First-principles data

crystal, symmetry, system, functional, remark, result
aqueous cleavage of the Si-H bond of Si-H on the dimer of a nine-atom cage cut from Si(100) and capped with H (a cluster model of silicon) by OH⁻ with N(CH3)4⁺, -, "microsolvated by 3 additional H2O, c(preassociated etchant) = 1 mol/L, associative path", LC-ωPBE-D3(BJ)/SMD//B3LYP-D4, this method missed its lab check; the change with temperature is unreliable, log10 of the reaction rate per bond in 1/s from the Eyring equation at 80 °C with the preassociated etchant complex at 1 M 0.8
uncovered (0001) face of ruthenium, -, "band of the C-C stretch of CH bonded to two C and Ru (mixed with the bend of CH bonded to two C and Ru; the highest in wavenumber of 4 such; 4 modes per cell) at the reacting site after the step RuCp2 → C10H9Ru* + H* (RuCp2 dissociates at a C-H bond of a ring), simulation cell of 1.0 nm²", rev-vdW-DF2, such values missed their lab check in r2SCAN+rVV10; the product may have lower forms, mean harmonic wavenumber weighted by IR intensity 1351 cm⁻¹
MnCl2(10-14), -, "top Mn atom (originally bonded to 5 Cl) carrying 1 NMe2 (the surface has 1 Cl fewer), 1.58 nm² cell", r2SCAN+rVV10, -, "net Bader charge on the Mn atom 1.40 e; Σq_Bader over the ligands -0.59 e; Mn atom outward displacement 0.14 Å; shortest Mn-surface bond distance, d_min 2.46 Å; remaining back-bond count of the Mn atom to the surface 4"
adsorbate-free NiAl(110), -, "ordered monolayer of the phosphonic acid C6H7O3P (R-PO(OH)2 → RPO3* + H2, R = phenyl), 4.33 molecules/nm², 2 per cell", optB88-vdW on rev-vdW-DF2 geometries, not checked against measurements, "ΔE_rxn per molecule (vs uncoated surface + gas, negative if favourable) -2.88 eV"
PtAl2, Fm-3m, "interstitial Br, most stable site, Br takes a site of Pt and pushes that atom out, Br next to 8 Al and 1 Pt, host Pt displaced off the lattice sites, Br taken from HBr with release of H2", r2SCAN meta-GGA, "not checked against measurements; the lowest interstitial has a host atom off its site, which may take a high barrier to reach; in the undisturbed crystal it would dissolve less, bind to vacancies much more strongly and perhaps move faster", E_sol (no ZPE) 1.64 eV; E_sol (with ZPE) 1.63 eV
one substitutional magnesium atom on the molybdenum sublattice 2.4 Å below the hexagonal MoSi2(10-11) surface terminated by silicon, -, -, BEEF-vdW on rescaled rev-vdW-DF2 geometries, "the same calculation in rev-vdW-DF2 missed its lab check on pure metals; metastable, as a structure with a displaced host atom lies lower", substitution energy of Mg for Mo relative to bulk Mg and bulk Mo 2.51 eV; segregation energy relative to the equivalent site 4.6 Å below the surface (negative if this site is favored) -0.23 eV
"HfO2:Sn (Pca2₁, Sn on 6.25% of cation sites)", -, "(001)-oriented film at 0% epitaxial strain, biaxial, one Hf30Sn2O64 special quasirandom structure, uniform switching in which polar layers become spacers and vice versa", r2SCAN+rVV10, -, V‡ per cation site 33.19 Å³; computed electronic band gap (at the transition state) 4.71 eV
GaAlAs2 (space group P-4m2) in which Be replaces 6.25% of the Ga atoms (6.8×10²⁰ cm⁻³), -, "ordered alloy, neutral dopants in a periodic supercell, undoped r2SCAN lattice parameters, without SOC", r2SCAN meta-GGA, not checked against measurements, penetration of the Fermi level into the valence band 0.179 eV; distance of the Fermi level below the bottom of the conduction band 1.650 eV